When an In atom (bonded to 4 O; 3.79 Å from the defect) at interstitial H (charge +1; as a hydroxyl; nearest metals In at 2.4 Å, In at 2.6 Å, In at 2.7 Å, In at 2.8 Å and In at 3.1 Å) in a-InGaZnO (In:Ga:Zn = 10:1:1) is calculated with r²SCAN (remark: such values missed their lab check, which had only other elements; a learned potential made the glass), the C_Q(¹¹⁵In) is -216 MHz and the η_Q is 0.70.
We ran LAK on r²SCAN geometries on an In atom (bonded to 5 O; 3.66 Å from the defect) at an O vacancy holding one H (charge +1; as H on metal; the missing O was bonded to 2 In and 2 Ga; nearest metals Ga at 1.9 Å, Ga at 2.4 Å, In at 2.4 Å, In at 2.8 Å and In at 3.4 Å) in amorphous In-Ga-Zn oxide (In:Ga:Zn = 2:3:1) (remark: such values missed their lab check, which had only other elements; a learned potential made the glass) and found that its C_Q(¹¹⁵In) is 192 MHz.
When an In atom (bonded to 5 O; 2.57 Å from the defect) at interstitial H (charge +1; as a hydroxyl; nearest metals In at 2.3 Å, In at 2.5 Å, In at 2.6 Å, Zn at 2.7 Å and In at 2.8 Å) in a-InGaZnO (In:Ga:Zn = 3:2:1) is calculated with LAK on r²SCAN geometries (remark: such values missed their lab check, which had only other elements; a learned potential made the glass), the C_Q(¹¹⁵In) is 250 MHz.
When an In atom (bonded to 5 O; to 6 O without the defect; 2.87 Å from the defect) at an O vacancy with one H 4.1 Å away (charge -1; as H on metal; the missing O was bonded to 1 In and 2 Ga; the metals nearest to the vacant site are In at 1.6 Å, In at 1.6 Å, In at 2.9 Å, In at 3.2 Å and Ga at 3.5 Å) in amorphous oxide of In and Ga in the atomic ratio 2:1 is calculated with LAK on r²SCAN geometries (remark: such values missed their lab check, which had only other elements; a learned potential made the glass; metals trap two of the electrons, and in HSE06 such forms are almost never as stable as charge +1), the C_Q(¹¹⁵In) is 290 MHz.
We ran LAK on r²SCAN geometries on an In atom (bonded to 6 O; 3.59 Å from the defect) at interstitial H (charge -1; as a hydroxyl; nearest metals Zn at 2.3 Å, Zn at 2.4 Å, Ga at 2.7 Å, Zn at 2.9 Å and Ga at 3.0 Å) in a-InGaZnO (In:Ga:Zn = 2:1:3) (remark: such values missed their lab check, which had only other elements; a learned potential made the glass; it may ionize in a larger cell; metals trap two of the electrons, and in HSE06 such forms are almost never as stable as charge +1) and found that its C_Q(¹¹⁵In) is 151 MHz.
We ran LAK on r²SCAN geometries on an In atom (bonded to 5 O at 2.08 to 2.33 Å) in amorphous oxide of In and Ga in the atomic ratio 1:1 (defect-free, quenched sample 6) (remark: such values missed their lab check, which had only other elements; a learned potential made the glass) and found that its C_Q(¹¹⁵In) is -180 MHz.
We ran r²SCAN with semicore states on an In atom (bonded to 5 O at 2.05 to 2.26 Å) in amorphous In-Ga oxide (In:Ga = 3:1) (defect-free, quenched sample 8) (remark: such values missed their lab check, which had only other elements; a learned potential made the glass) and found that its C_Q(¹¹⁵In) is -126 MHz.
When an In atom (bonded to 6 O; 2.77 Å from the defect) at interstitial H (charge +1; as a hydroxyl; nearest metals In at 2.6 Å, Ga at 2.7 Å, In at 2.7 Å, In at 2.8 Å and In at 2.8 Å) in amorphous In-Ga-Zn oxide (In:Ga:Zn = 3:1:1) is calculated with HSE06 on r²SCAN geometries (remark: such values missed their lab check, which had only other elements; a learned potential made the glass), the C_Q(¹¹⁵In) is -123 MHz.
We ran LAK on r²SCAN geometries on an In atom (bonded to 5 O; to 6 O without the defect; 2.61 Å from the defect) at an O vacancy (charge +2; the missing O was bonded to 3 In and 1 Zn; nearest metals In at 2.3 Å, In at 2.5 Å, In at 2.6 Å, In at 2.8 Å and Zn at 2.9 Å) in amorphous oxide of In and Zn in the atomic ratio 2:1 (remark: such values missed their lab check, which had only other elements; a learned potential made the glass; includes a lasting rearrangement of the glass) and found that its C_Q(¹¹⁵In) is 192 MHz.
We ran r²SCAN on an In atom (bonded to 6 O; 2.78 Å from the defect) at interstitial H (charge -1; as a hydroxyl; nearest metals Zn at 2.5 Å, Zn at 2.7 Å, In at 2.8 Å, Zn at 2.8 Å and In at 3.1 Å) in amorphous oxide of In and Zn in the atomic ratio 1:2 (remark: such values missed their lab check, which had only other elements; a learned potential made the glass; it may ionize in a larger cell; metals trap two of the electrons, and in HSE06 such forms are almost never as stable as charge +1; includes a lasting rearrangement of the glass) and found that its C_Q(¹¹⁵In) is -71 MHz and its η_Q is 0.65.
We ran LAK on r²SCAN geometries on an In atom (bonded to 6 O; 2.43 Å from the defect) at an O vacancy holding two H (charge +2; as one H on metal and a hydroxyl; the missing O was bonded to 3 In; nearest metals In at 2.0 Å, In at 2.3 Å, In at 2.7 Å, Zn at 2.8 Å and In at 3.5 Å) in amorphous In-Zn oxide (In:Zn = 5:1) (remark: such values missed their lab check, which had only other elements; a learned potential made the glass) and found that its C_Q(¹¹⁵In) is 135 MHz.
We ran LAK on r²SCAN geometries on an In atom (bonded to 4 O at 2.04 to 2.12 Å) (the higher in coupling of 2 such) in amorphous form of In2O3 (defect-free, quenched sample 7) (remark: such values missed their lab check, which had only other elements; a learned potential made the glass) and found that its C_Q(¹¹⁵In) is 254 MHz.